Computed values

Ba2Mg5In5 intermetallic [Pmmm] / r²SCAN / width of hyperbolic range: 0.00 eV / mean interband ε2 from 800 to 2500 nm: 41
Rh4PtGa intermetallic [Cmmm] / r²SCAN / width of hyperbolic range: 0.00 eV / mean interband ε2 from 800 to 2500 nm: 82
BaCuInSn2 intermetallic [Imm2] / r²SCAN / width of hyperbolic range: 0.00 eV / mean interband ε2 from 800 to 2500 nm: 31
YMg3Rh intermetallic [P21/m] / r²SCAN / width of hyperbolic range: 0.00 eV / mean interband ε2 from 800 to 2500 nm: 48
Zr2AuZn intermetallic [P4/mmm] / r²SCAN / width of hyperbolic range: 0.00 eV / mean interband ε2 from 800 to 2500 nm: 31
SrPd3AuIn [P-6m2] / r²SCAN / width of hyperbolic range: 0.00 eV / mean interband ε2 from 800 to 2500 nm: 25
NbPt3Al2 intermetallic [P4/mmm] / r²SCAN / width of hyperbolic range: 0.00 eV / mean interband ε2 from 800 to 2500 nm: 36
V6IrGa intermetallic [Amm2] / r²SCAN / width of hyperbolic range: 0.00 eV / mean interband ε2 from 800 to 2500 nm: 66